DFT results

GaMnMoC in P-3m1 was studied in PET-OMat-S (machine-learned potential) (remark: without LO-TO splitting), where its top optical phonon equals 623 cm-1.

Within GGA-PBEsol, In2LaNaCl6 in R3 (remark: without LO-TO splitting) is found to have a top optical phonon of 252 cm-1.

Within PET-OMAD-S (machine-learned potential), Zr2N2Te in P63/mmc (remark: without LO-TO splitting) is found to have a top optical phonon of 569 cm-1.

MnSc2Mg2 in I4/mmm was studied in PET-OMat-S (machine-learned potential) (remark: without LO-TO splitting), where its top optical phonon equals 236 cm-1.

Within MACE-MPA-0 (machine-learned potential), KO2I in C2/c (remark: without LO-TO splitting) is found to have a top optical phonon of 658 cm-1.

Within r²SCAN, InGeSb in R3m (remark: without LO-TO splitting) is found to have a top optical phonon of 184 cm-1.

Ag7Sn2 in P-3m1 was studied in PET-OMat-S (machine-learned potential) (remark: without LO-TO splitting), where its top optical phonon equals 122 cm-1.

rock-salt BeO was studied in GGA-PBEsol (remark: doubtful; without LO-TO splitting), where its top optical phonon equals 143 cm-1. Experiment gives BeO (bromellite, P63mc) a highest zone-centre phonon of 1097 cm⁻¹ (Raman).